First-principles data

the saddle-point geometry for C migrating into the ferromagnetic Ni(111) surface (2.1 C atoms per nm², between the lowest-energy site up to 2.15 Å below the surface and the lowest-energy site 2.15–4.3 Å below it) was studied in rev-vdW-DF2, where its Δz of C from the topmost clean-surface atoms (positive outward) equals -1.91 Å, its nearest-neighbor C–Ni distance equals 1.70 Å, its net charge on carbon (Bader partitioning) equals -0.49 e and its shift in the total slab moment equals -3.1 μB.
Within rev-vdW-DF2, atomic C on the Al-terminated NiAl(100) surface (1.5 C atoms/nm², most stable site) is found to have a Δz of C from the topmost clean-surface atoms (positive outward) of 0.60 Å, a nearest-neighbor C–Al distance of 2.03 Å, a nearest-neighbor C–Ni distance of 2.21 Å and a net charge on carbon (Bader partitioning) of -2.58 e.